{"compound": "SnTaS3Se", "space_group": "P3m1, no. 156", "method": "r2SCAN-L", "remark": "doubtful: it includes the strain energy of another functional's geometry", "ΔHf [eV per atom]": -0.74}
{"compound": "CaCAs2", "space_group": "R-3m, no. 166", "method": "MS2", "ΔHf [eV per atom]": 0.27}